F on the N site (FN) in wurtzite GaN in P6_3mc (net spin 0 μB at charge +2 and 1 μB at charge +1) was studied in DD-r²SCAN (remark: one charge is never the lowest (negative U); from an extrapolated curve; such values missed their lab check), where its E(q = +1, R_eq of q = +2) − E(q = +1, R_eq of q = +1) equals 1.02 eV.
Within binary-encounter-Bethe (BEB) theory on Hartree-Fock orbitals with an ωB97M-V threshold, gaseous TiClBr3 (name: tribromochlorotitanium) (remark: not checked against measurements; Hartree-Fock's electronic state may differ from DFT's) is found to have a σ_max (total electron-impact ionization) of 16.8 Å² and an energy of the electron-impact ionisation cross-section maximum of 68 eV.
wurtzite Al0.75Sc0.25N with In on 12.5% of the cation sites (stress-free, one quasi-random Al30Sc12In6N48 cell, single domain) was studied in HSE06 (remark: not checked against measurements), where its C11 equals 310 GPa, its C12 equals 141 GPa, its C13 equals 124 GPa, its C33 equals 246 GPa and its C44 equals 95 GPa.
Within HSE06 on r²SCAN geometries, an In atom (bonded to 6 O; 3.84 Å from the defect) at interstitial H (charge -1; as H on metal; nearest metals Zn at 1.6 Å, In at 2.1 Å, In at 2.9 Å, In at 3.0 Å and In at 3.1 Å) in amorphous 4:2:3 indium-gallium-zinc oxide (remark: such values missed their lab check, which had only other elements; a learned potential made the glass; usually not the lowest form at this charge) is found to have a C_Q(¹¹⁵In) of -187 MHz.
Within scalar-relativistic LDA, the tellurium–lead neutral-atom pair in isolation (lowest electronic state found, relative to the separate atoms) (remark: not checked against measurements; lacks spin-orbit coupling, which matters here) is found to have a potential energy of interaction with the atoms 2 Å apart of 0.457 eV, a potential energy of interaction with the atoms 2.2 Å apart of -3.244 eV and a potential energy of interaction with the atoms 2.4 Å apart of -4.691 eV.
Within r²SCAN+rVV10, a freestanding Hf0.5Zr0.5O2 membrane with (001) faces and 6 cation layers, derived from the tetragonal P42/nmc polymorph (indexed on a 3.6 × 3.6 × 5.2 Å cell, Hf and Zr in alternate planes, at +1.5% biaxial strain, bare, held to its symmetry) (remark: not checked against measurements; keeps its phase only while its symmetry is held; the k-mesh can miss a band edge) is found to have an electron affinity from the bulk CBM, averaged over both surfaces of 3.51 eV.
Co on the Sn site (CoSn) in tetragonal SnO was studied in HSE06, where its d_NN(Co–O) at q = 0 equals 2.00 angstrom and its Co dopant offset from the lattice site at q = 0 equals 0.55 angstrom.
An N atom (bonded to 2 C and Si, and to Al of the surface; one of 2 alike) of intact adsorbed SiMe2(NMe2)2 on bare AlN(10-10) (coverage 1.08 per nm²) was studied in r²SCAN ΔSCF on r²SCAN+rVV10 geometries (remark: not checked against measurements; at best metastable, as a reacted form is lower), where its N 1s photoemission peak shift on the binding-energy scale, taking N coordinated to 2 C and one Si in vapor-phase SiMe2(NMe2)2 as zero equals 1.80 eV, its initial-state contribution to the N 1s core-level shift relative to N bonded to 2 C and Si in gas-phase SiMe2(NMe2)2 equals 3.21 eV and its final-state screening contribution to the N 1s core-level shift vs N bound to 2 C and one Si in gaseous bis(dimethylamino)dimethylsilane equals -1.41 eV.
F migration by the interstitial mechanism in wurtzite BeO in P63mc (path: the lowest for long-range travel within one plane, charge -1) was studied in PBEsol (remark: a rival form or path lies close; not checked against measurements), where its lowest principal value of the elastic dipole difference, saddle point minus orientation-averaged ground state (positive = expansive) equals -3.4 eV, its intermediate principal value of the saddle-point elastic dipole tensor relative to the orientation-averaged ground state (positive = expansive) equals -2.0 eV and its ΔP_max, largest principal elastic dipole of the transition state after subtracting the orientation-averaged ground-state dipole (positive for dilatation of the crystal) equals 12.2 eV.
the conversion of surface-bound CoCl2 and BH2 into surface-bound CoCl and BH2Cl on Co(0001) was studied in harmonic transition-state theory on RPBE//rev-vdW-DF2 (remark: the saddle is only one stage's, and another may be higher; DFT didn't follow the whole path), where its log₁₀(k_1/s⁻¹), forward step, per site with θ = 1 for each adsorbed reactant, T = 200 °C equals 6.5, its log₁₀(k_1/s⁻¹), forward step, per site with θ = 1 for each adsorbed reactant, T = 300 °C equals 7.5, its log₁₀(k_1/s⁻¹), forward step, per site with θ = 1 for each adsorbed reactant, T = 400 °C equals 8.2 and its log10 of the backward rate constant in site⁻¹ s⁻¹ at 300 °C and unit coverages equals 8.4.
the reaction CH3NH2* → CH3* + NH2* on W(110) was studied in harmonic transition-state theory on optB88-vdW//rev-vdW-DF2 (remark: the same calculation in rev-vdW-DF2 missed its lab check on barriers; only an estimate, as no saddle converged), where its log₁₀ of the forward rate constant k_f (s⁻¹) at 200 °C equals -0.2, its log₁₀ of the forward rate constant k_f (s⁻¹) at 300 °C equals 1.9, its log₁₀ of the forward rate constant k_f (s⁻¹) at 400 °C equals 3.4, its log10 of the backward rate constant in site⁻¹ s⁻¹ at 300 °C and unit coverages equals -8.8 and its log10 of the reactive sticking coefficient at 300 °C equals -3.1.
Within HSE06 on r²SCAN geometries, an In atom (bonded to 6 O; 3.05 Å from the defect) at interstitial H (charge -1; as H on metal; nearest metals Ga at 1.6 Å, Zn at 2.1 Å, In at 3.1 Å, Zn at 3.2 Å and In at 3.3 Å) in amorphous 3:1:2 indium-gallium-zinc oxide (remark: such values missed their lab check, which had only other elements; a learned potential made the glass; usually not the lowest form at this charge; includes a lasting rearrangement of the glass) is found to have a C_Q(¹¹⁵In) of 283 MHz.
gaseous GeMe3(OMe) (name: methoxytrimethylgermane) was studied in ωB97M-V//ωB97X-D3(BJ), where its proportion of O 2p character in the vertically ionised molecular orbital equals 60 %, its proportion of C 2p character in the vertically ionised molecular orbital equals 24 %, its proportion of H 1s character in the vertically ionised molecular orbital equals 11 % and its root-mean-square radius of the orbital emptied on vertical ionisation equals 1.8 angstrom.
Nb on La's site in hexagonal La2O3 in P-3m1 was studied in r²SCAN with HSE06 band edges (remark: less sure for a partly filled d or f shell; r2SCAN misplaces the host's 4f levels; a charge may not be stable; the host's gap may be too narrow), where its trap level E_t − E_v (+/0) equals 4.28 eV, its trap depth E_c − E_t (+/0) equals 1.00 eV, its trap level E_t − E_v (0/-) equals 4.31 eV and its trap depth E_c − E_t (0/-) equals 0.98 eV.
Within LAK on r²SCAN geometries, an O atom (bonded to 4 In; 3.70 Å from the defect) at an O vacancy (charge +2; the missing O was bonded to 3 In and 1 Ga; nearest metals Ga at 2.1 Å, In at 2.4 Å, In at 2.6 Å, Ga at 3.2 Å and In at 3.3 Å) in non-crystalline In-Ga oxide of metal composition In:Ga = 2:1 (remark: such values missed their lab check; a learned potential made the glass) is found to have a ¹⁷O quadrupolar coupling constant C_Q of 2.68 MHz.
Within r2SCAN, an extra La atom in amorphous Ta50Si20N30 (relaxed from the largest voids, mean over sites) (remark: this method missed its lab check; a learned potential made the glass; some hops end in hardly any well; single hops understate the barrier to diffusion) is found to have an energy barrier of the most facile single hop of 1.38 eV and a saddle-point energy of the lowest-barrier hop relative to bulk La of 2.53 eV.
Within LC-ωPBE-D3(BJ)/SMD//B3LYP-D4 with no outer waters, the aqueous conversion of [Co(C2O4)(H2O)4] (octahedral, quartet, ligand bound by 2 carboxyl O) to [Co(C2O4)(H2O)3] (trigonal bipyramidal, quartet, ligand bound by 2 carboxyl O) (balanced by liquid water; ligand, in any protonation state: oxalate) (remark: not checked against measurements) is found to have a standard Gibbs energy change (ΔG°, 25 °C) of 17.6 kJ/mol.
the reaction CH3NH* → CH3N* + H* on Si-terminated TiSi(210) (axes b < c < a) was studied in rev-vdW-DF2 (remark: not checked against measurements), where its surface reaction energy ΔE, each adsorbate in its own cell equals -0.51 eV.
Within ωB97M-V, the gas-phase reaction SiH3Br → SiH2 + HBr is found to have an imaginary frequency of the transition state (magnitude) of 258 1/cm, a silicon-bromine distance in the activated complex (bond being broken) of 2.816 angstrom, a silicon-hydrogen distance in the activated complex (bond being broken) of 1.956 angstrom and a transition-state Br–H distance for the bond being formed of 1.498 angstrom.
A Zn atom (neighbours O at 1.90, 2.13, 2.15 and 2.41 Å; nearest metal Ga at 2.72 Å; 1.62 Å from the defect) at an O vacancy (charge +1; the missing O was bonded to 1 Ga and 2 Zn; nearest metals Zn at 1.6 Å, Ga at 1.8 Å, Zn at 2.4 Å, Zn at 2.6 Å and Ga at 2.8 Å) in amorphous In-Ga-Zn oxide (In:Ga:Zn = 1:3:6) was studied in r2SCAN (remark: not checked against measurements; a learned potential made the glass; the isotropic part lacks core polarization; this form is never the stable one in HSE06), where its isotropic ⁶⁷Zn hyperfine coupling constant equals 197 MHz, its ⁶⁷Zn hyperfine principal value (smallest in magnitude) equals 187 MHz, its intermediate-magnitude principal component of the zinc-67 hyperfine interaction equals 192 MHz and its largest-magnitude ⁶⁷Zn A-tensor principal component equals 213 MHz.
The reaction RuO4 → RuO3* + O* on pristine Pt(111) (1.07 nm² cell) was studied in RPBE//r²SCAN+rVV10 (remark: r2SCAN+rVV10 missed its lab check on barriers; a structure isn't fully relaxed; its electronic state is in doubt), where its activation barrier relative to the adsorbed state equals 0.89 eV and its E_TS relative to the separated reactants equals 0.40 eV.
Within HSE06 + transition-state theory with r²SCAN prefactors, an O vacancy holding two H in amorphous Ga-Zn oxide (Ga:Zn = 1:1) (mean over sites) (remark: a learned potential made the glass; not checked against measurements) is found to have a lg(k/s⁻¹) for the lowest-barrier H jump from metal to metal at 100 °C in charge state 0 of -0.2, a lg(k/s⁻¹) for the lowest-barrier H jump from metal to metal at 250 °C in charge state 0 of 3.7 and a lg(k/s⁻¹) for the lowest-barrier H jump from metal to metal at 400 °C in charge state 0 of 5.8.
Within optB88-vdW//rev-vdW-DF2, CO-covered Al-terminated θ-CuAl2(001) (1.46 nm² cell) (remark: not checked against measurements; the surface itself rearranges; lies above a mixture of thinner and denser layers in rev-vdW-DF2) is found to have an E_ads per adsorbate at 2.7 nm⁻² (average, negative = bound) of -0.99 eV, an E_ads per adsorbate at 9.6 nm⁻² (average, negative = bound) of -0.89 eV and an E_ads per adsorbate at 16.4 nm⁻² (average, negative = bound) of -0.57 eV.
Within B2GP-PLYP-D3(BJ)//ωB97X-D3(BJ), the gas-phase ion-pair formation e⁻ + CoMe(CO)3 → Co(CO)3⁺ + CH3⁻ + e⁻ (remark: not checked against measurements; a ground state's spin is unsure) is found to have a thermodynamic threshold (T = 0 K) of 9.93 eV.